Compound  Space group  Case  Functional  Remark  Result
interstitial Rh in amorphous HfAl2O5  -  charge +3, Fermi level at mid-gap, mean over cells' lowest sites  PBEsol on r2SCAN geometries  not checked against measurements; a learned potential made the glass; the glass settled further in some cells  solution energy referenced to bulk Rh 4.15 eV; E_sol vs. isolated Rh atom -2.52 eV
hydroxylated monoclinic HfO2(001), with 7.6 bridging OH per nm², then modified (OH replaced by F: 5.7 per nm²)  -  recoil ejection of Hf from the surface, kick along the outward normal to the Hf atom, which has 4 Hf-O and 2 Hf-F bonds to the surface and lies 1.16 Å below the highest atom, 1.06 nm² cell at 0 K, one trajectory after a recoil of 21.52 eV, the departing fragment being the kicked atoms with any ligands that hung on them, less any that have broken away  r2SCAN molecular dynamics  may be off, as the trajectory didn't conserve energy well  maximum restoring force on the departing fragment 7.64 eV/Å; Δz of the departing fragment at the maximum restoring force 2.74 Å
WS2, 6 layers, stacked AbA BcB CaC BcB CaC BcB  -  sites lettered from the bottom, anions in capitals  rev-vdW-DF2  not checked against measurements; this method probably binds layers somewhat too strongly  interlayer binding energy per interface 22.58 meV Å⁻²
initially bare TiN(100) surface with N replaced by 2 O (5.6 per nm²)  -  recoil ejection of O from the surface, kick along the outward normal to the O atom, which has 4 O-Ti bonds to the surface and lies 2.09 Å below the highest atom, 0.71 nm² cell at 0 K  r2SCAN molecular dynamics  not checked against measurements  minimum recoil energy for ejection 10.6 eV; ratio of the threshold recoil energy T_th to the fixed-atom removal energy E_rem 1.23
amorphous Ga2O3  -  O atom (bonded to 3 Ga; 2.69 Å from the defect) at an O vacancy (charge +2; the missing O was bonded to 4 Ga; nearest metals Ga at 2.1 Å, Ga at 2.2 Å, Ga at 2.3 Å, Ga at 2.5 Å and Ga at 3.4 Å)  r²SCAN  not checked against measurements; a learned potential made the glass; without the cell's charged background, about 0.2 eV higher per unit of positive charge; with the core hole its sign may differ  initial-state O 1s core-level shift (CLS) from the mean O binding energy in the defect-free film 0.23 eV; initial-state ΔBE(O 1s) vs. the same atom without the defect 0.51 eV
amorphous phase of InGaZnO4 (3 K/ps quench)  -  O atom (neighbours Ga at 1.96 Å (which has 5 O), In at 2.16 Å (6 O), In at 2.21 Å (6 O), In at 2.26 Å (5 O)), defect-free, quenched sample 6, 1 eV broadening, energy scale calibrated to ZnO's measured peak  LAK with a full core hole on r2SCAN geometries  not checked against measurements; a learned potential made the glass  peak absorption cross section at the oxygen K edge (1st peak out of 3) 1.25 Mb; oxygen K-edge photoabsorption cross section at peak 2 of 3 0.71 Mb; σ_peak (O K-edge XAS, peak 3 of 3) 0.59 Mb
ruthenium  P6_3/mmc  (0001) cleavage through a layer of substitutional Pd on Ru sites, 3.95 Pd per nm² or 1 per 4 primitive cells of the plane, neutral cell, cut between atomic planes 2.13 Å apart  r²SCAN  this method missed its lab check  segregation energy per Pd atom from the bulk to the relaxed fracture surface (negative for an embrittler) -0.95 eV; relative change in relaxed W_sep vs. the pure crystal -10.4 %
a-InZnO (In:Zn = 5:1)  -  In atom (neighbours O at 2.11, 2.12, 2.13, 2.24, 2.26 and 2.34 Å; nearest metal Zn at 2.94 Å; 2.69 Å from the defect) at interstitial H (charge +1; as a hydroxyl; nearest metals Zn at 2.5 Å, Zn at 2.5 Å, In at 2.7 Å, In at 2.7 Å and In at 2.8 Å)  LAK ΔSCF on r2SCAN geometries  not checked against measurements; a learned potential made the glass; without the cell's charged background, about 0.2 eV higher per unit of positive charge  ΔBE(In 3d) relative to the In mean in the defect-free film -0.20 eV
otherwise clean Si0.5Ge0.5(001)(2×1) of an unrelaxed epilayer lattice-locked to silicon, −2.0% biaxial strain  -  reaction SbH* → Sb* + H* (decomposition of an adsorbed fragment; the group's H moves to a surface Si atom that is two bonds from its site) bridging the two atoms of one dimer (Si and Si), 2.36 nm² cell  transition-state theory on rev-vdW-DF2//r2SCAN+rVV10  r2SCAN+rVV10 missed its lab check on barriers; one random arrangement of the alloy  log₁₀ of the first-order rate constant for barrier crossing at 400 °C, in s⁻¹ 10.6; log₁₀ of the first-order rate constant for barrier crossing at 600 °C, in s⁻¹ 11.1; log₁₀ of the first-order rate constant for barrier crossing at 800 °C, in s⁻¹ 11.4; log₁₀ of the first-order rate constant for barrier crossing at 1000 °C, in s⁻¹ 11.6
unfunctionalized RuAl(110)  -  ordered monolayer of the thiol C12H26S (R-SH → RS* + ½ H2, R = dodecyl), 3.19 molecules per nm², 2 per cell  optB88-vdW on rev-vdW-DF2 geometries  not checked against measurements; r2SCAN+rVV10's magnetism here may be an artefact; noisy by about 0.05 eV  work function Φ of the uncoated substrate 4.92 eV
aqueous conversion of [Fe(C6H4O2)(OH)(H2O)2]⁻ (trigonal bipyramidal, quintet, ligand bound by 2 phenolic O) to [Fe(C6H4O2)(OH)(H2O)3]⁻ (octahedral, quintet, ligand bound by 2 phenolic O)  -  balanced by liquid water; ligand, in any protonation state: catecholate  ωB97M-V/SMD//B3LYP-D4 with 12 explicit outer waters and a learned potential's vibrations  not checked against measurements; unsure by about 10 kJ/mol  change in standard Gibbs free energy at 25 °C 7.0 kJ/mol
interstitial Ga in amorphous WO3  -  charge +3, mean over cells  DD-PBE0 on r2SCAN geometries  not checked against measurements; a learned potential made the glass; a saddle is unconfirmed; a lower path may be missing  migration barrier over 10 Å from the lowest-energy site 2.51 eV
bare (001)-oriented monoclinic ZrO2 surface  -  ordered monolayer of the sulfonic acid C4H10O3S (R-SO3H → RSO3* + H*, R = butyl, H* on a surface anion)  r2SCAN+rVV10 on rev-vdW-DF2 geometries  not checked against measurements; the surface may rebuild to a lower form; a small difference, which magnifies errors; at one density or more, includes a rearrangement of the surface  energy change per molecule added on taking the packing density from 2.48 to 3.73 per nm² (negative if energy is released) -3.0 eV
single In atom adsorbed on the pristine β-Si3N4(0001) surface  -  -  HSE06//r2SCAN+rVV10  the same calculation in r2SCAN+rVV10 missed its lab check on barriers; the adatom is metastable, as it's lower once it enters or rearranges the surface; the surface is metastable, as it has a lower form  adatom migration barrier for hopping in the most favourable direction 0.693 eV
Dy2O3  Ia-3  Ce on Dy's site, on the 8a site with 6 O neighbours at a mean 2.28 Å  HSE06  a charge may not be stable; not checked against measurements  lowest stable charge state -1 e
an antiparallel bilayer of MgBr2 on ZrSe2 in AbC AcB stacking  -  sites lettered from the bottom, anions in capitals, strained to a common lattice  rev-vdW-DF2  not checked against measurements  vacuum-aligned VBM (upper-side vacuum) -5.666 eV; CBM energy referenced to the top-surface vacuum level -5.177 eV
cubic yttria  Ia-3  hydrogen interstitial (H_i), net spin 1 μB at charge 0 and 0 μB at charge -1, in a metastable form at charge 0  HISS  one charge is never the lowest (negative U); the host also self-traps holes; such values missed their lab check  emission linewidth at 0 K for hole capture by the -1 charge state 0.54 eV
substitutional Ge on the Nb site in amorphous NbN  -  mean over sites  r²SCAN  not checked against measurements; a learned potential made the glass; other atoms move most in some hops; some hops don't start from their lowest state; sites were chosen for an easy hop of the host's atom  migration barrier into a neighboring Nb vacancy 0.62 eV
Ti(0001) (clean surface)  -  ordered monolayer of the amine C12H27N (R-NH2 → RNH2*, R = dodecyl), 3.85 molecules per nm², 2 per cell  optB88-vdW on rev-vdW-DF2 geometries  not checked against measurements; r2SCAN+rVV10's magnetism here may be an artefact; without spin, though the layer may be magnetic  energy change per molecule on reaction of the gas with the uncoated surface (negative if energy is released) -2.50 eV
cadmoselite (cadmium selenide)  -  platinum interstitial (Pt_i)  r2SCAN+rVV10 with HSE06 band edges  a lower state may be missing  no-phonon line energy for electron trapping by the defect in charge state +1 1.04 eV; relaxation energy E_rel (electron capture, initial charge +1) 0.52 eV; PL band width W(300 K) for electron capture by the +1 state 0.39 eV
pristine NiSi(010) in the Pnma setting with b as the smallest lattice parameter  -  surface Ni atom (bonded to 4 Si, and to 2 C of the adsorbate; 0.1 Å above the adsorbate-free surface's top heavy atom) beside intact adsorbed RuCp2, coverage 0.89 per nm²  PBEsol ΔSCF on r2SCAN+rVV10 geometries  its lab check passed, but had no case like this; the thin slab distorts; the surface is metastable, as it has a lower form; partly dissociated, with a bond stretched by over 18%; its calibration, in a metal, may not carry over  binding energy of the Ni 2p3/2 photoemission line (zero at the Fermi level, calibrated using one measured line) 852.96 eV
amorphous Ga-Zn oxide (Ga:Zn = 1:1)  -  O atom (neighbours Ga at 1.83 Å (which has 4 O), Zn at 1.92 Å (3 O), Zn at 1.92 Å (4 O); 2.86 Å from the defect) at an O vacancy (charge 0; the missing O was bonded to 1 Ga and 2 Zn; nearest metals Ga at 1.5 Å, Zn at 1.6 Å, Zn at 1.7 Å, Zn at 3.5 Å and Zn at 3.6 Å)  r2SCAN with a full core hole  such values missed their lab check; a learned potential made the glass  O K-edge absorption onset shift relative to the same atom without the defect -0.20 eV; E_centroid(with defect) − E_centroid(without defect) for the same atom's O K-edge absorption 0.01 eV
rutile SnO2, clean (110) surface  -  ordered monolayer of the thiol C6H5F9S (R-SH → RS* + H*, R = 1H,1H,2H,2H-perfluorohexyl, H* on a surface anion)  r2SCAN+rVV10 on rev-vdW-DF2 geometries  this kind of calculation missed its lab check; sensitive to the slab's thickness  most favourable monolayer density in terms of energy per molecule (of 1.86, 2.33 and 3.11) 1.86 molecules/nm²
PdSi  Pnma  cleavage on the (100) plane, MnP-type structure, axes b < a < c, a corrugated cut whose sides interlock by 0.03 Å, with Pd outermost on both sides  PBEsol on rescaled r2SCAN geometries  not checked against measurements  relaxed work of separation W_sep in the 1×1 surface cell (both surfaces combined) 3.46 J m⁻²